DFT results

compound & space group & case & method & remark & result \\
\hline
Ni2InTe & Pbcm & neutral tellurium vacancy (V_Te), 32-atom simulation cell & DFT (r2SCAN) & - & near-Fermi-level density of states (DOS, window half-width ≈ 0.4 eV) 0.565 states/eV per atom \\
Bi3PS3 & P21/m & neutral bismuth antisite on the phosphorus site (Bi_P), supercell size: 28 atoms, reference: pure elements & r2SCAN-L & doubtful: it includes the strain energy of another functional's geometry & formation enthalpy 0.83 eV \\